Computed values

| Formula | Symmetry | Method | Formation energy [eV/atom] |
|---|---|---|---|
| BaO6RbScW | F-43m, #216 | DFT-r2SCAN | -2.97 |